Within rev-vdW-DF2, the band of the umbrella of CH3 bonded to C (one mode per cell) at the reacting site after the step Si-H* + Si(nPr)Cl3 → Si-Si(nPr)Cl2* + HCl on hydrogen-terminated silicon (100)-(2×1) with one hydrogen atom at each end of every dimer (simulation cell of 1.2 nm²) (remark: not checked against measurements; the product may have lower forms) is found to have an I<sub>IR</sub> per cell (E ⊥ surface) of 2.3 km/mol.